First-principles data

single F atom inserted into amorphous W$_{2}$N, in one cell, at the highest saddle of the easiest endless path, with nearby atoms W 2.07, N 2.24, N 2.27, N 2.35, W 2.49 Å away, without zero-point energy by PBEsol on rescaled r2SCAN geometries (remark: not checked against measurements; for H in metallic glasses such barriers are mostly above the measured ones; a learned potential made the glass) → energy barrier to permeation per permeating atom measured from gas-phase F$_{2}$ 0.31 eV
Ge(100)-(2×1), with one OH and one H on each dimer, and every OH on the same side of the row, band of the rock of CH3 bonded to N (the 3rd highest in wavenumber of 3 such; 6 modes per cell) at the reacting site after the step O-H* + Hf(NMe2)4 → O-Hf(NMe2)3* + HNMe2, 1.3 nm² cell by DFT-PBEsol (remark: not checked against measurements; the product may have lower forms; rough, from few k-points) → absolute IR intensity A per cell (E ∥ surface, both directions summed) 15 km/mol
c-Si, Zn on a lattice site (Zn$_{Si}$), RTA at 300 K, 1×10^20 uncharged defects per cm³, each with 2 unpaired electrons by HSE06 (partly with r2SCAN force constants) + T-matrix and Boltzmann transport (remark: the same calculation in r2SCAN missed its lab check; leaves out scattering by the defect's spin or reorientation; rough, as its electronic state depends on the k-points) → 50% accumulation frequency of the lattice thermal conductivity 1.4 THz, mean free path below which phonons carry 50% of the heat 1700 nm
amorphous SiOC (9 at.% C, no H, modeled as Si$_{42}$C$_{10}$O$_{64}$), one Ar atom, most favorable site in one cell, center to nearest glass atom 3.4 Å before insertion, shortest contact after insertion 3.41 Å for Ar–O, no thermal motion by r2SCAN+rVV10 (remark: the glass is a bond-switching model) → net charge on the Ar atom by Bader partitioning 0.00 e, maximum host-atom displacement 0.01 Å, strain energy stored in the glass 0.00 eV
an isolated pair of neutral Mg and Ta atoms, lowest electronic state found, head-on collision, by centre-of-mass energy by scalar-relativistic PBE0 (remark: not checked against measurements; lacks spin-orbit coupling, which matters here) → closest-approach distance at 1 eV 2.178 Å, closest-approach distance at 3 eV 1.968 Å, closest-approach distance at 10 eV 1.630 Å, closest-approach distance at 30 eV 1.318 Å, closest-approach distance at 100 eV 1.018 Å
interstitial hydrogen near the interface of SiO$_{2}$ with Si$_{0.75}$Ge$_{0.25}$(110) pseudomorphically strained to Si, d = 5.2 Å from interface 2 into a-SiO$_{2}$, bonding: 1 O (q = +1), 1 Si (q = -1) by DFT-HSE06 (remark: one site in one model; one charge is only metastable; this method missed its lab check) → +1/-1 trap level above the valence band edge of amorphous SiO$_{2}$ 4.80 eV, (+1/-1) charge transition level below the CBM of amorphous SiO$_{2}$ 2.67 eV
a Si dangling bond (backed by three Si) near the interface of nitrided SiO2 on Si(001), 1.4 Å into the Si from interface 1 by DFT-r2SCAN (remark: one site in one model; shallow levels aren't counted) → energetically favored charge state with E$_{F}$ at the VBM of silicon 0.00 e, q(E$_{F}$ = E$_{C}$), Si -1 e
AlN(0001) with 75% of the top-layer Al atoms terminated by OH and 25% by H$_{2}$O, etch step *Al + *OH + HF(g) + HF(g) → *Al-F + HF(g) + H2O(g) (HF turning OH into H2O, with a second HF as the proton's relay), simulation cell of 1.00 nm² by r2SCAN+rVV10 (remark: not checked against measurements; other bonds change too; the polar slab has an unscreened field; the surface is metastable, as it has a lower form) → ΔE$_{ads}$ of the co-adsorbed reactant pair (negative if favorable) -1.73 eV, ΣE(isolated products) − ΣE(isolated reactants) -0.41 eV, energy of the adsorbed products relative to the separated reactants -1.78 eV, product desorption energy (total for both gas molecules) 1.37 eV
tetragonal PbTiO3 in P4mm, C on Ti's site, with the pure elements as reservoirs by rev-vdW-DF2 with HSE06 band edges (remark: not checked against measurements) → defect formation enthalpy with the Fermi energy at midgap 6.60 eV, q minimizing the formation energy E$_{f}$(q) at E$_{F}$ = E$_{g}$/2 above the VBM 0.00 e
Cr(110)/w-GaN(0001)/Cr(110) capacitor in short circuit, 8 cation planes thick, bcc Cr strained to fit the film, single domain, planes counted from the interface that the polarization points away from by r2SCAN+rVV10 (remark: not checked against measurements; an interface reacted) → out-of-plane polar cation–anion displacement in cation layer 1 1.18 Å, out-of-plane polar cation–anion displacement in cation layer 2 0.65 Å, out-of-plane polar cation–anion displacement in cation layer 3 0.66 Å, out-of-plane polar cation–anion displacement in cation layer 4 0.66 Å, out-of-plane polar cation–anion displacement in cation layer 5 0.66 Å, out-of-plane polar cation–anion displacement in cation layer 6 0.66 Å
a-InGaZnO$_{4}$ (low density, 5.24 g/cc), Zn atom (neighbours O at 1.88, 2.02 and 2.22 Å; H at 1.60 Å; nearest metal Zn at 2.92 Å; 1.6 Å from the defect) at interstitial H (charge -1; as H on metal; nearest metals Zn at 1.6 Å, Zn at 2.6 Å, Ga at 2.7 Å, Zn at 3.1 Å and In at 3.1 Å) by HSE06 on r2SCAN geometries (remark: such values missed their lab check; a learned potential made the glass; usually not the lowest form at this charge) → ⁶⁷Zn quadrupolar coupling constant C_Q 32.5 MHz, EFG asymmetry parameter η 0.68
gas-phase reaction SiH2(NHtBu)2 → SiH(NHtBu)2 + H by ωB97M-V//PBE0-D3(BJ) → bond dissociation enthalpy at 298 K 397.1 kJ/mol, G(products) − G(reactants) at 298 K and 1 bar 361 kJ/mol, G(products) − G(reactants) at 500 K and 1 bar 335 kJ/mol, G(products) − G(reactants) at 700 K and 1 bar 309 kJ/mol
atomic F adsorbate/Ti$_{5}$Si$_{3}$(0001) (mixed Si/Ti termination) by detailed balance with unit sticking on RPBE//rev-vdW-DF2 (remark: the same calculation in rev-vdW-DF2 missed its lab check on binding energies; its magnetic state may differ from rev-vdW-DF2's; the program warned about an electronic state) → log10 of the thermal desorption rate constant k$_{des}$ in s⁻¹ at 200 °C -46.4, log10 of the thermal desorption rate constant k$_{des}$ in s⁻¹ at 300 °C -35.7, log10 of the thermal desorption rate constant k$_{des}$ in s⁻¹ at 400 °C -28.2
the aqueous cleavage of the Si-O bond of Si(OSiH3)F2-OSiH3 (a cluster model of SiO2) by HF, 3 further explicit waters, etchant at 1 mol/L, associative path by DLPNO-CCSD(T)/CBS//B3LYP-D4 plus ωB97M-V/SMD solvation (remark: this method missed its lab check) → Gibbs energy change ΔG for forming the prereaction complex from the separated reactants at 25 °C 28.8 kJ/mol, Gibbs free energy of the first transition state (Si-F bond formation and 2 H transfers) relative to the separated reactants at 25 °C 53.0 kJ/mol, Gibbs energy change from the separated reactants to the first intermediate (adduct) at 25 °C 31.5 kJ/mol, ΔG of the second intermediate vs. separated reactants (adduct, 25 °C) 42.8 kJ/mol, ΔG(separated reactants → Si-O cleavage TS3) at 25 °C 48.2 kJ/mol, Gibbs free energy of the product complex relative to the separated reactants at 25 °C 38.7 kJ/mol
β-Ga$_{2}$O$_{3}$, interstitial N (N$_{i}$), charge +2, spin 1/2, about C1 symmetry, nucleus: N with 2 O at 1.30 to 1.35 Å and 1 Ga at 1.98 Å, part of the defect and with the most spin by PBEsol on HSE06 geometries → a$_{iso}$(¹⁴N) 25.9 MHz, ¹⁴N anisotropic hyperfine constant b (A∥ = a + 2b) 34.6 MHz, e²Qq/h (¹⁴N) 4.93 MHz, Voronoi spin population of the atom 0.563 electrons
unpassivated Cu(110) surface, reaction MoCl5 → MoCl4* + Cl* (dissociative adsorption), A = 1.08 nm² per surface cell by transition-state theory on RPBE//r2SCAN+rVV10 (remark: r2SCAN+rVV10 missed its lab check on barriers) → lg(k/s⁻¹), adsorbed state → TS, at 100 °C 9.0, lg(k/s⁻¹), adsorbed state → TS, at 200 °C 9.9, lg(k/s⁻¹), adsorbed state → TS, at 300 °C 10.4, lg(k/s⁻¹), adsorbed state → TS, at 400 °C 10.8
splitting of adsorbed C2 into 2 adsorbed carbon atoms on the (110) face of CoAl terminated by aluminum and cobalt by RPBE//rev-vdW-DF2 (remark: the program warned about an electronic state; the saddle has no imaginary mode on a rigid slab; the surface itself rearranges) → E$_{TS}$ − E$_{IS}$, with the adsorbed reactant as initial state 1.53 eV
Cl_Se defect in a free-standing GaSe monolayer by r2SCAN+rVV10 (remark: such values missed their lab check) → (0/1+) defect level above the top of the valence band 1.62 eV, donor ionization energy (0/1+) 0.97 eV, charge-state transition energy E(+1/0) on the absolute vacuum scale -4.46 eV, acceptor ionization energy (1-/0) 1.88 eV, (1-/0) defect level below the bottom of the conduction band 0.71 eV, charge-state transition energy E(0/-1) on the absolute vacuum scale -4.20 eV
polar orthorhombic (Pca21) ZrO2 with Sm on 18.8% of the cation sites and compensating vacancies on 4.69% of the O sites, stress-free, one quasi-random Zr26Sm6O61 cell by DFT-HSE06 (remark: not checked against measurements; the polar phase is strongly distorted; 4f levels left out) → calculated band gap (counting any defect levels) 5.15 eV
gas-phase dissociation SeCl(NMe2) → SeCl + NMe2 by PBE0-D3(BJ)//ωB97X-D3(BJ) (remark: not checked against measurements) → bond dissociation energy at 0 K 2.27 eV
polar orthorhombic Pca2₁ HfO$_{2}$ with an O vacancy at the 180° domain wall on (010), DW type: tetragonal pattern conserved with no polar-layer offset, charge: +2, defect position in nonpolar parent cell: (0.25, 0.75, 0.25), site: 3-fold O, DW area per defect: 53 Å² by PBEsol on r2SCAN+rVV10 geometries (remark: not checked against measurements; the wall slides freely from some places; the wall is held partway through a step, so it depends on the defects' spacing; uncorrected for its images' field, which can attract the wall) → defect binding energy at the domain wall, where positive values favour binding 0.526 eV
product complex for the gas-phase ligand-exchange reaction Ga(CH$_{3}$)$_{3}$ + AlI$_{3}$ → Ga(CH$_{3}$)$_{2}$I + Al(CH$_{3}$)I$_{2}$, spin singlet by PBE0-D3(BJ)//ωB97X-D3(BJ) (remark: not checked against measurements) → enthalpy relative to the separated reactants at 298 K -139.6 kJ/mol
fcc Cu(110) substrate with a thin melt-and-quench Cu$_{2}$O coating, surface cell of 108 Å², layer of 39 atoms/nm², ensemble average over 2 samples by r2SCAN + Boltzmann transport (remark: this method missed its lab check; a learned potential made the layer) → non-specularity 1 − p of electron scattering (0 if specular) 0.632, resistivity size-effect coefficient per surface, Δρ × t, thick-film limit, average over current directions 8.32 μΩ cm nm, thickness-normalised excess resistivity Δρ·d for one surface of a thick film, current in the [1$\bar{1}$0] direction 7.92 μΩ cm nm, thickness-normalised excess resistivity Δρ·d for one surface of a thick film, current in the [001] direction 8.71 μΩ cm nm
amorphous indium gallium oxide with an atomic In:Ga ratio of 3:1, O atom (bonded to 4 In; 3.68 Å from the defect) at an O vacancy (charge 0; the missing O was bonded to 3 In; nearest metals In at 1.8 Å, In at 2.2 Å, In at 2.3 Å, In at 2.8 Å and Ga at 3.8 Å) by LAK on r2SCAN geometries (remark: such values missed their lab check; a learned potential made the glass) → NQCC C_Q for ¹⁷O 2.86 MHz